amorphous In-Ga-Zn oxide (In:Ga:Zn = 1:4:1), O atom (bonded to 3 Ga; 2.67 Å from the defect) at interstitial H (charge -1; as a hydroxyl; nearest metals Zn at 2.4 Å, Ga at 2.4 Å, Ga at 2.4 Å, Ga at 2.5 Å and Ga at 2.7 Å) by HSE06 on r2SCAN geometries (remark: such values missed their lab check; a learned potential made the glass; metals trap two of the electrons, and in HSE06 such forms are almost never as stable as charge +1; includes a lasting rearrangement of the glass) -> quadrupole coupling C_Q of ¹⁷O 4.83 MHz
amorphous indium gallium zinc oxide with an atomic ratio of In:Ga:Zn = 2:3:1, O atom (bonded to 2 In, 1 Ga and 1 Zn; 3.89 Å from the defect) at interstitial H (charge -1; as H on metal; nearest metals In at 1.9 Å, In at 2.0 Å, Ga at 3.0 Å, Ga at 3.2 Å and In at 3.4 Å) by HSE06 on r2SCAN geometries (remark: such values missed their lab check; a learned potential made the glass; the structure isn't a minimum in HSE06; usually not the lowest form at this charge; the sign means little, as η is near 1) -> quadrupole coupling C_Q of ¹⁷O 1.73 MHz
amorphous Ga-Zn oxide (Ga:Zn = 1:1), O atom (bonded to 1 Ga and 2 Zn at 1.78 to 1.92 Å), defect-free, quenched sample 4 by r2SCAN meta-GGA (remark: such values missed their lab check; a learned potential made the glass; the sign means little, as η is near 1) -> quadrupole coupling C_Q of ¹⁷O 3.80 MHz, field-gradient asymmetry η 0.95
amorphous In-Ga-O with In:Ga = 1:5, O atom (bonded to 1 In and 2 Ga at 1.81 to 2.13 Å), melt-quench model no. 8, without defects by HSE06 on r2SCAN geometries (remark: such values missed their lab check; a learned potential made the glass) -> quadrupole coupling C_Q of ¹⁷O 7.47 MHz
amorphous In-Ga-O with In:Ga = 2:1, O atom (bonded to 2 In and 2 Ga; 2.57 Å from the defect) at an O vacancy holding two H (charge 0; as two H on metals; the missing O was bonded to 4 In; nearest metals In at 2.2 Å, In at 2.2 Å, In at 2.3 Å, In at 2.4 Å and Ga at 3.7 Å) by HSE06 on r2SCAN geometries (remark: such values missed their lab check; a learned potential made the glass) -> quadrupole coupling C_Q of ¹⁷O 3.50 MHz
amorphous Ga-Zn-O with Ga:Zn = 1:2, O atom (bonded to 1 Ga and 3 Zn; 2.95 Å from the defect) at an O vacancy (charge +2; the missing O was bonded to 1 Ga and 2 Zn; nearest metals Zn at 2.4 Å, Ga at 2.4 Å, Zn at 3.0 Å, Zn at 3.2 Å and Zn at 3.5 Å) by r2SCAN meta-GGA (remark: such values missed their lab check; a learned potential made the glass) -> quadrupole coupling C_Q of ¹⁷O -2.97 MHz, field-gradient asymmetry η 0.80
amorphous In-Zn oxide (In:Zn = 2:1), O atom (bonded to 3 In and 1 Zn; 3.35 Å from the defect) at an O vacancy (charge 0; the missing O was bonded to 3 In; nearest metals In at 1.7 Å, In at 2.1 Å, In at 3.4 Å, In at 3.6 Å and In at 3.8 Å) by HSE06 on r2SCAN geometries (remark: such values missed their lab check; a learned potential made the glass; it may ionize in a larger cell) -> quadrupole coupling C_Q of ¹⁷O -2.09 MHz
amorphous In-Zn-O with In:Zn = 1:2, O atom (bonded to 2 In and 2 Zn at 1.98 to 2.22 Å) (the lower in coupling of 2 such), melt-quench model no. 7, without defects by r2SCAN meta-GGA (remark: such values missed their lab check; a learned potential made the glass) -> quadrupole coupling C_Q of ¹⁷O 2.02 MHz, field-gradient asymmetry η 0.55